Calculated properties

formula & case & functional & remark & result \\
\hline
a-InGaZnO$_4$ (cooling rate 3 K/ps) & Ga atom (bonded to 5 O; 3.65 Å from the defect) at interstitial H (charge +1; as a hydroxyl; nearest metals Zn at 2.4 Å, In at 2.6 Å, In at 2.7 Å, In at 2.8 Å and In at 2.8 Å) & LAK on r2SCAN geometries & such values missed their lab check; a learned potential made the glass & quadrupole interaction constant C_Q of the ⁷¹Ga nucleus 16.4 MHz \\
the reaction SiI* + H* → HI* + Si* on Si-terminated TiSi(210) (axes b < c < a) & - & harmonic transition-state theory on optB88-vdW//rev-vdW-DF2 & the same calculation in rev-vdW-DF2 missed its lab check on barriers; the saddle is only one stage's, and another may be higher; DFT didn't follow the whole path & 200 °C forward rate constant per site at unit coverages, log10(k/s⁻¹) -4.6; 300 °C forward rate constant per site at unit coverages, log10(k/s⁻¹) -1.5; 400 °C forward rate constant per site at unit coverages, log10(k/s⁻¹) 0.7; log10 of the backward rate constant in site⁻¹ s⁻¹ at 300 °C and unit coverages 6.2 \\